Calculated properties

| crystal | space group | functional | (ρλ)_max (worst transport axis) [×10⁻¹⁶ Ω m²] |
|---|---|---|---|
| Ga₆PdMg₂ | C2/m | r2SCAN meta-GGA | 13.6 |